Computed values

AuCuSn8 (C222), (1 0 0) facet, 13.3 Å thick film / revPBE (remark: doubtful) / electronic density of states near the Fermi level (within about 0.2 eV) 0.458 states/eV per atom
N2NbV (P-6m2), (11-20) facet, 5.7 Å thick film / GGA-PBEsol / electronic density of states near the Fermi level (within about 0.2 eV) 0.519 states/eV per atom / spin polarisation in the vicinity of the Fermi level -0.31 % / maximum local spin moment 0.462 μ_B